Calculated properties

Formula & Symmetry & Case & Theory & Result \\
\hline
iron oxyhydroxide (FeO$_2$H) & I4/m & temperature: 300 & Boltzmann equation in PET-OMat, on a structure that the potential relaxed and DFT didn't & mean relative phonon linewidth at 300 K (BTE, machine-learning potential) 26.92 % \\
AuFeO$_2$ & R-3m & temperature: 300 & Boltzmann equation in PET-OMat, on a structure that the potential relaxed and DFT didn't & mean relative phonon linewidth at 300 K (BTE, machine-learning potential) 1.39 %; fractional contribution of the wave-like channel to κ$_{ph}$ at T = 300 K from the BTE using a machine-learning potential (MLP) 0.51 %; Γ$_{4ph}$/Γ$_{total}$ of heat-carrying modes (300 K, BTE, ML potential) 15.9 %; phonon mean-free-path at a normalised accumulated thermal conductivity of 0.5 at 300 K (Peierls–Boltzmann equation, ML interatomic potential) 96.2 nm \\